Calculated properties

1. ordered Si0.5Ge0.5 [F-43m, cubic], Si PKA, bonded to 4 Ge, 144-atom cell at 0 K, kicked along [0.34 0.92 -1], 49° from pointing at a bonded neighbour, on a line that passes 1.0 Å from the Si atom 3.8 Å ahead, one trajectory after a recoil of 10.9 eV: RPBE on r2SCAN geometries (remark: not checked against measurements) energy stored in the relaxed damage 5.64 eV
2. Mg1 O1 [Fm-3m, cubic], O PKA, bonded to 6 Mg, 184-atom cell at 0 K, kicked about 3° off [100], 3° from pointing at a bonded neighbour, on a line that passes 0.1 Å from the Mg atom 2.1 Å ahead, one trajectory after a recoil of 106 eV: PBEsol on r2SCAN geometries (remark: not checked against measurements) energy stored in the relaxed damage 9.74 eV
3. N4 Si3, Si PKA, β-Si3N4 structure, bonded to 4 N, 182-atom cell at 0 K, kicked along [-0.23 -0.31 0.54 1], 41° from pointing at a bonded neighbour, on a line that passes 0.8 Å from the N atom 3.8 Å ahead, one trajectory after a recoil of 56.3 eV: r2SCAN (remark: not checked against measurements; run without spin, though a magnetic state lies lower) energy stored in the relaxed damage 14.99 eV
4. SiC [P63mc], recoiling C atom, 4H polytype, on one of the polytype's inequivalent sites, bonded to 4 Si, 192-atom cell at 0 K, kicked about 3° off [11-20], 36° from pointing at a bonded neighbour, on a line that passes 0.2 Å from the C atom 3.1 Å ahead, one trajectory after a recoil of 20.6 eV: r2SCAN (remark: not checked against measurements) energy stored in the relaxed damage 10.43 eV